Calculated properties

The (11-20) face of Ta6Zn7 (space group No. 166) was studied in r2SCAN meta-GGA, where its work function equals 4.7 eV.
Pm2GeO5 (space group No. 14) was studied in r2SCAN meta-GGA, where its density equals 6.46 g/cm³ and its energy above competing phases equals -15 meV/atom.
Within HSE06 hybrid DFT, NiPtO3 (space group No. 148) (temperature: 300) is found to have a share of the heat-carrying phonons' scattering that is by four-phonon collisions at 300 K by the Boltzmann equation in HSE06 of 5.1 % and a free path beyond which half of the heat is carried at 300 K by the Boltzmann equation in HSE06 of 118.2 nm.
Within r2SCAN meta-GGA, Li5C18As (space group No. 187) is found to have a net magnetic moment of 0.0 μB/atom.
Within r²SCANh, MgZnIn4Ge2N8 (space group No. 1) is found to have an electronic permittivity of 5.82, a lowest optical vibration at Γ of 103 cm⁻¹ and a highest vibration at Γ, with the longitudinal shift of 757 cm⁻¹.
CuTiON (space group No. 160) was studied in r2SCAN meta-GGA, where its net magnetic moment equals 0.0 μB/atom.
TaSi2 (space group No. 139) was studied in DFT (PBEsol), where its net magnetic moment equals 0.0 μB/atom.
Ra3PbO (space group No. 148) was studied in r2SCAN meta-GGA, where its computed band gap equals 0.0 eV.
Within r2SCAN meta-GGA, the (0 0 1) face of MgZn2O3 (space group No. 71) is found to have a surface energy of 0.9 J/m2.
Within HSE06 hybrid DFT, Mg2InSbTe2 (space group No. 156) is found to have a computed least direct gap of 1.42 eV.
Na3NdBi (space group No. 129) was studied in r2SCAN meta-GGA, where its formation energy equals -0.4 eV/atom.
Within r²SCAN+rVV10, In5SbTe4 (space group No. 139) is found to have a shear modulus of 23 GPa and a Young's modulus of 60 GPa.
Within r²SCAN+DMFT at 600 K with no U on the anions, paramagnetic, from the conductivity under 0.5 eV, Sr3Ti3O8 (space group Pmma) is found to have a plasma energy of the conductivity under 0.5 eV by DMFT of 1.61 eV.
Within a learned potential, on a structure that the potential relaxed and DFT didn't, ZrTiOs4Si2 (space group No. 123) is found to have a volume by a learned potential, on a structure that it relaxed and DFT didn't of 14.17 Å³ per atom, a formation energy by a learned potential, on a structure that it relaxed and DFT didn't of -0.491 eV per atom and an energy above rivals by a learned potential, on a structure that it relaxed and DFT didn't of 138 meV per atom.
Ga3VO7 (space group No. 160) was studied in r2SCAN meta-GGA, where its bulk modulus equals 153 GPa.
Within r2SCAN meta-GGA, Hf2ZrO (space group Cc) is found to have a formation energy of -1.5 eV/atom.